Calculated properties

Compound	Case	Theory	Remark	Energy relative to the polar form [meV per 8-atom cell]
an NbOI2-type monolayer of NbOClBr (Cl and Br on alternate bridges, with the metals paired across Cl)	in a form with the metals paired across the other halogen, from a polar start, on its own relaxed lattice	DFT-PBEsol	not checked against measurements	34.22